gaseous HfBr4 | PBE0-D3(BJ) | electric dipole moment: 0.00 D | HOMO energy (E_HOMO): -8.84 eV | calculated HOMO-LUMO gap (E_LUMO − E_HOMO): 6.58 eV | ZPE: 8.3 kJ/mol | S° at 298 K: 402 J/(mol K)
gas-phase dissociative electron attachment e⁻ + MnMe2 → MnMe + CH3⁻ | B2GP-PLYP-D3(BJ)//ωB97X-D3(BJ) (remark: not checked against measurements; a ground state's spin is unsure) | thermochemical onset at 0 K: 2.74 eV
hydrogen interstitial (H_i) in amorphous In-Zn oxide with In:Zn = 1:1, 162-atom model no. 4, E_F = E_CBM, chemical potential from ½H2 | DD-PBE0 (remark: a learned potential made the glass; not checked against measurements; corrected for the glass's own relaxation) | formation energy of the energetically most favourable site, charge +1: -1.24 eV
bare Mo(110) slab, I atom (bonded to Hf, and to 3 Mo of the surface; one of 3 alike) of intact adsorbed HfI4, at a coverage of 0.89/nm² | RPBE ΔSCF on r2SCAN+rVV10 geometries (remark: its lab check passed, but had no case like this; partly dissociated, with a bond stretched by over 18%) | E_B(I 3d5/2) (E_F = 0, calibrated to one experimental line): 620.56 eV
gas-phase ligand exchange Pt(CH3)2(cod) + AlH3 → PtH(CH3)(cod) + AlH2(CH3), cod: 1,5-cyclooctadiene | transition-state theory with Eckart tunneling on ωB97M-V//ωB97X-D3(BJ) (remark: not checked against measurements; one step's saddle wasn't found in DFT; overstated, as the saddle lies below the reactants) | log₁₀ of the rate coefficient in cm³ molecule⁻¹ s⁻¹ at 100 °C in the high-pressure limit: -9.4 | log₁₀ of the rate coefficient in cm³ molecule⁻¹ s⁻¹ at 200 °C in the high-pressure limit: -9.4 | log₁₀ of the rate coefficient in cm³ molecule⁻¹ s⁻¹ at 300 °C in the high-pressure limit: -9.8 | log₁₀ of the rate coefficient in cm³ molecule⁻¹ s⁻¹ at 400 °C in the high-pressure limit: -10.3
SiBrI3(ads) → SiI3(ads) + Br(ads) on Si-terminated NbSi2(10-12) | rev-vdW-DF2 (remark: this method missed its lab check; the path may rise further; it probably has a faster way to split; only an estimate, as no saddle converged; further bonds break past the saddle) | forward activation barrier from the adsorbed reactant: 0.19 eV | E_TS relative to the gas-phase reactant: -0.70 eV
TiN/Al0.67Sc0.33N/TiN stack in short circuit ((0001)-oriented wurtzite film, Ti-terminated (111) electrodes), 12 cation layers thick, ordered alloy with zigzag minority-cation chains, rock-salt TiN strained to match the film, abrupt single-domain model, interface with the polarization pointing toward it | r2SCAN+rVV10 (remark: not checked against measurements; the electrode is strained by up to 5.6%) | interfacial Sc–Ti contact density (Sc in the film, Ti in the electrode): 25.3 per nm² | smallest interatomic separation between film-side Sc and electrode-side Ti: 2.77 angstrom | mean contact distance between the film's scandium and the electrode's titanium atoms: 3.68 angstrom | interfacial Al–Ti contact density (Al in the film, Ti in the electrode): 21.7 per nm² | smallest interatomic separation between film-side Al and electrode-side Ti: 2.99 angstrom | mean contact distance between the film's aluminum and the electrode's titanium atoms: 3.01 angstrom
α-cristobalite SiO2(101) with 4.9 Q3 silanols (single Si-OH) per nm², reaction O-SiH(NMe2)2* → O-SiH2(NMe2)* + MeN=CH2 (β-hydride elimination; following O-H* + SiH(NMe2)3 → O-SiH(NMe2)2* + HNMe2; the grafted Si is bonded to one O of the surface), lateral cell area of 1.63 nm² | r2SCAN+rVV10 (remark: not checked against measurements; a lower path may exist) | activation energy: 3.04 eV | reverse barrier height with respect to the products in their adsorbed state: 1.37 eV
interstitial O at the Σ3 (112)[1-10] symmetric tilt grain boundary in CsCl-type RuAl, 1.15 solute atoms per nm² | DFT (r2SCAN) | nearest-neighbor O-Al distance (shortest): 1.80 angstrom | nearest-neighbor O-Ru distance (shortest): 2.21 angstrom | QTAIM (Bader) atomic charge of the O solute: -1.51 e | normal expansion relative to the clean grain boundary: 0.05 angstrom
Pt(111)/wz-Al0.67Sc0.33N(0001)/Pt(111) heterostructure under short-circuit conditions, 8 cation planes thick, ordered alloy with zigzag chains of the rarer cation, fcc Pt strained to fit the film, abrupt single-domain model, with Al in place of all the outermost cations at its top interface | PBEsol on r2SCAN+rVV10 geometries (remark: not checked against measurements) | Φ_Bn(P↑) − Φ_Bn(P↓), averaged over both interfaces: -0.23 eV | energy of the up-polarized state relative to the down-polarized state: 0.13 J m⁻²
diamond cubic Si (Fd-3m), interstitial Si, in its lowest form at each charge | hybrid DFT (HSE06) | (+2/0) charge transition level above the VBM: 0.64 eV | pressure coefficient of the (+2/0) charge transition level with respect to the valence band edge: 0 meV/GPa | pressure coefficient of the depth of the (+2/0) charge transition level below the conduction band edge: -18 meV/GPa
reaction HfF4(NH3)(g) + e⁻ → HfF3(NH3)(g) + F⁻(g) | PBE0-D3(BJ)//ωB97X-D3(BJ) (remark: not checked against measurements) | thermochemical onset at 0 K: 3.64 eV
4H-silicon carbide, magnesium substitutional on silicon (Mg_{Si}), 4H polytype, charge 0, spin 1, on the quasi-cubic site of Si, about Cs symmetry, nucleus: Si with 4 C at 1.86 to 1.90 Å, 1.86 Å from the atom with the most spin | PBEsol on HSE06 geometries (remark: the isotropic part lacks core polarization) | isotropic part of the ²⁹Si hyperfine tensor: 8.64 MHz | axial spin-dipolar term b of the ²⁹Si A-tensor (A∥ = a_iso + 2b): 0.01 MHz
NH2 adlayer on the Al/Sc-terminated Al3Sc(111) surface, lateral cell area: 1.16 nm² | RPBE//rev-vdW-DF2 (remark: not checked against measurements; the surface itself rearranges; at best metastable in rev-vdW-DF2) | E_f per adsorbate at 13.8 nm⁻² (average, referenced to NH3(g) and H2(g)): 0.31 eV
YSi (yttrium monosilicide) (Cmcm, orthorhombic), interstitial silicon (Si_{i}) | DFT (r2SCAN) (remark: not checked against measurements) | effective formation energy at 300 °C and exact stoichiometry: 3.18 eV
MoCl3 on the Si-terminated (110) surface of Mo3Si | rev-vdW-DF2 | nearest-neighbour Mo_ads–Si_surf distance: 2.44 angstrom | shortest bond between an Mo atom of the adsorbate and an Mo atom of the surface: 2.64 angstrom | nearest-neighbour Cl_ads–Mo_surf distance: 2.54 angstrom | nearest-neighbour Cl_ads–Si_surf distance: 2.56 angstrom | maximum Mo-Cl bond length within the adsorbate: 2.50 angstrom
process GeFCl3(g) + e⁻ → GeFCl2(g) + Cl⁺(g) + 2e⁻ | r2SCAN-D4//ωB97X-D3(BJ) (remark: not checked against measurements) | thermochemical onset at 0 K: 16.80 eV
CdSe (cadmium selenide) (P63mc, hexagonal), IDB* configuration of the (11-20) inversion domain boundary, after in-plane rigid-body translation from the ideal structure, repeat period 30 Å | HSE06 on r2SCAN geometries (remark: not checked against measurements; a shift away from the gap comes only from the repetition) | calculated decrease in band gap: -0.018 eV | ΔE_v relative to the perfect crystal: 0.004 eV | conduction band minimum relative to that of the pristine bulk: 0.022 eV
BAs (boron arsenide) (F-43m, cubic), (111) coherent twin boundary, rotation twin, stretched 3% perpendicular to the twin plane, work against the corresponding constant stress counted | HSE06 on r2SCAN geometries | fault-induced potential step ΔV (electron potential energy), crossing towards the cation face: -0.020 eV
Gd,Ge-codoped polar orthorhombic (Pca2_1) HfO2 with Gd on 12.5% and Ge on 6.25% of the cation sites and compensating vacancies on 3.12% of the O sites, σ = 0, single SQS configuration, Hf26Gd4Ge2O62 | hybrid DFT (HSE06) | mean static dielectric constant at fixed strain: 21.6 | κ along the long axis a (static, fixed strain): 19.2 | static dielectric tensor component ε_22 at constant strain: 22.8 | static dielectric tensor component ε_33 at fixed strain, with 3 along the polar axis c: 22.7
the reaction Mo(NH)I3* → Mo(NH)I2* + I* on Mo/N-terminated β-Mo2N(001) | r2SCAN+rVV10//rev-vdW-DF2 (remark: the same calculation in rev-vdW-DF2 missed its lab check; the program warned about an electronic state) | forward activation barrier from the adsorbed reactant: 0.00 eV
the product complex of the gas-phase ligand exchange Ta((CH3)3CN)(N(CH3)2)3 + Si2H6 → TaH((CH3)3CN)(N(CH3)2)2 + CH3N(CH3)SiH2SiH3, singlet | ωB97X-D3(BJ) | r_Ta–N (bond cleaved in the reaction): 2.38 angstrom | Mayer bond order for the tantalum–nitrogen bond that undergoes cleavage in the reaction: 0.31 | r_Si–H (bond cleaved in the reaction): 2.91 angstrom | Mayer bond order for the silicon–hydrogen bond that undergoes cleavage in the reaction: 0.00 | d(Ta–H) for the bond formed by the reaction: 1.83 angstrom | MBO(Ta–H) for the bond formed during the reaction: 0.94
N on O's site in amorphous In-Ga oxide (In:Ga = 1:5), at an O site originally bonded to Ga at 1.87 Å, Ga at 1.94 Å, In at 2.16 Å | HISS (remark: a learned potential made the glass; not checked against measurements, and a related check on crystals missed; a single hole may be bound too weakly; one site in one model) | (0/-1) charge transition level below the CBM: 1.98 eV | (0/-1) charge transition level above the VBM: 2.15 eV
B2H6 adsorbed on bare TiSi2(001), Strukturbericht type C54, coverage 0.64 per nm², reacted: 1 of its B on 1 Ti, 1 of its B on 1 Si and 1 Ti, 3 of its H on 1 Ti, rearranged, and in the adsorbate 1 B-H bond opened | optB88-vdW (remark: not checked against measurements; the thin slab distorts; the surface is metastable, as it has a lower form; other products may be lower) | ΔE_ads, reactive, from the gas phase (exothermic < 0): -1.34 eV
w-aluminum nitride, beryllium-vacancy pair (Be_{Al}–V_{Al}), total magnetization (μB): 1 for q = +1, 0 for q = 0, metastable minimum for q = 0 | DFT (r2SCAN) (remark: the same atoms are lower as another defect; such values missed their lab check) | emission linewidth at 0 K for electron capture by the +1 charge state: 0.51 eV
Sr + In system (two neutral atoms in free space), lowest-energy electronic solution found, head-on encounter, energy as E_CM | scalar-relativistic ωB97M-V (remark: not checked against measurements) | minimum approach distance at an energy of 1000 eV: 0.688 angstrom | minimum approach distance at an energy of 3000 eV: 0.4835 angstrom
near-interface W_Ga plus H in an a-HfO2/a-InGa3Zn2O8 stack, d_int = 1.5 Å (in a-InGa3Zn2O8, from interface #1) | hybrid DFT (HSE06) (remark: one site in one model; one charge is only metastable; the glass itself may hold the carrier; includes a wider rearrangement of the stack; this method missed its lab check) | (+4/+3) charge transition level above the VBM of amorphous InGa3Zn2O8: 3.33 eV | (+3/+1) charge transition level above the VBM of amorphous InGa3Zn2O8: 3.68 eV | (+2/+1) charge transition level above the VBM of amorphous InGa3Zn2O8: 3.39 eV
gas-phase dissociation PH(iPr) → P(iPr) + H | r2SCAN-D4//ωB97X-D3(BJ) (remark: not checked against measurements) | bond dissociation energy (BDE) at 0 K: 3.18 eV
clean (110)-oriented NiAl surface, surface Al atom (bonded to 6 Ni and 4 Al, and to Br of the adsorbate; level with the adsorbate-free surface's top heavy atom) beside adsorbed atomic Br, at a coverage of 1.08/nm² | PBEsol ΔSCF on r2SCAN+rVV10 geometries (remark: its lab check passed, but had no case like this; its calibration, in a metal, may not carry over) | E_B(Al 2p3/2) (E_F = 0, calibrated to one experimental line): 72.84 eV
bare TiN(100), surface Ti atom (bonded to 5 N, and to C of the adsorbate; level with the adsorbate-free surface's top heavy atom) beside reacted hexafluorobutadiene (split into C4F5 (on Ti) and F (on Ti)), coverage 0.86 per nm² | PBEsol ΔSCF on r2SCAN+rVV10 geometries (remark: its lab check passed, but had no case like this; its calibration, in a metal, may not carry over; other products may be lower) | E_B(Ti 2p3/2) (E_F = 0, calibrated to one experimental line): 454.88 eV
gaseous InMe3(OH2), name: aquatrimethylindium | B2GP-PLYP-D3(BJ)//ωB97X-D3(BJ) (remark: not checked against measurements) | vertical IP: 8.58 eV | IE_ad: 7.43 eV | AEA (anion consists of loosely bound fragments): 0.17 eV | anion VDE (anion is a weakly bound complex of fragments): 1.35 eV
Al2Ge2La (P-3m1, trigonal), geometry optimized at the r²SCAN level | DFT-PBEsol | ρλ along the a axis at constant λ: 13.3 ×10⁻¹⁶ Ω m² | ρ₀λ product along c (constant mean free path approximation): 58.1 ×10⁻¹⁶ Ω m² | product of bulk resistivity and electron mean free path ρ_0λ (constant λ, conductivity averaged over directions): 17.9 ×10⁻¹⁶ Ω m²